First-principles data

intermetallic CoCu (R-3m) by MEAM (force field) → bulk modulus 197 GPa
Al4P3As (I-42m) by LDA → bulk modulus 85 GPa
NbNBr (Cmmm) by PET-OMat-S (machine-learned potential) → bulk modulus 116 GPa
ordered Hf0.75Ti0.25N (Pm-3m) by GGA-PBEsol → bulk modulus 292 GPa
Pt2PdNiSi4 (platinum palladium nickel silicide) (Pm) by MACE-MPA-0 (machine-learned potential) → bulk modulus 163 GPa
Y5Al2N7 (R-3m) by PET-MAD-S 1.6 (machine-learned potential) → bulk modulus 171 GPa
SrCo2O3 (strontium cobalt oxide) (Cmmm) by CHGNet 0.3.0 (machine-learned potential) (remark: doubtful: it relaxed to a cell whose proportions differ from the given one's by over 8%) → bulk modulus 57 GPa
SnSiO4 (P-3m1) by GGA-PBE → bulk modulus 98 GPa
Li2ZnO4 (lithium zinc oxide) (I41/amd) by MACE-MPA-0 (machine-learned potential) (remark: doubtful: the cell is unstable against strain in DFT) → bulk modulus 72 GPa
CSi2O6 (C2) by SevenNet-l3i5 (machine-learned potential) → bulk modulus 72 GPa
ScCrB4 (scandium chromium boride) (Pmmm) by MACE-MPA-0 (machine-learned potential) → bulk modulus 245 GPa
GaInAsSb (P3m1) by GGA-PBEsol → bulk modulus 53 GPa